First-principles data

tetragonal molybdenum disilicide (MoSi2) in I4/mmm, No. 139, oxygen interstitial migration, fastest diffusion direction, in the (001) plane, p(H2O) = p(H2) = 1 bar, assuming a dilute solution and no compound formation by RPBE + harmonic transition-state theory on rescaled r2SCAN geometries and vibrations (remark: not checked against measurements) -> log10 of the permeability in atoms/(m s) (100 °C) -39.8, log10 of the permeability in atoms/(m s) (400 °C) -12.8, log10 of the permeability in atoms/(m s) (800 °C) -0.1
α-cristobalite SiO2(101) surface with 4.9 single silanol groups per nm², band of the rock of CH3 bonded to Si (mixed with the antisymmetric Si-C stretch of CH3 bonded to Si; motion of the slab's own bonds; the 3rd highest in wavenumber of 3 such; 2 modes per cell) at the reacting site before the step O-SiMe3* + ZrCp(NMe2)3 → O-Zr(C5H5)(NMe2)2* + SiMe3(NMe2) (earlier: SiMe3(NMe2) binds at O-H and loses NMe2 as HNMe2), A_cell = 1.6 nm² by r2SCAN+rVV10 (remark: such values missed their lab check in r2SCAN+rVV10; less sure, as it couples to atoms that were held) -> harmonic wavenumber (intensity-weighted mean) 665 cm-1, harmonic wavenumber with D in place of H 501 cm-1
an extra Ag atom in amorphous Zn2SiO4, charge -1, Fermi level at mid-gap, mean over cells' lowest sites by DD-PBE0 on r2SCAN geometries (remark: not checked against measurements; a learned potential made the glass) -> solution energy (against a free Ag atom) 1.19 eV
subsurface interstitial F under the Mo(111) surface, 1.9 F atoms/nm², most stable site 2.15 to 4.3 Å deep by rev-vdW-DF2 -> height of F above the clean surface's top atoms -4.59 Å, distance from F to the nearest Mo 2.04 Å, Bader charge of F -0.81 e